| Crystal | Space group | System | Method | Remark | Local magnetic moment on the Cd atom in charge state +1, within its PAW sphere [Bohr magnetons] | Local magnetic moment on the Cd atom in charge state -1, within its PAW sphere [Bohr magnetons] |
|---|---|---|---|---|---|---|
| ordered Hf$_{0.5}$Zr$_{0.5}$O$_{2}$ | Cmmm, #65 | Cd atom occupying a Zr lattice site (Cd$_{Zr}$) | DFT (r2SCAN) | this charge state isn't settled | 0.02 | 0.10 |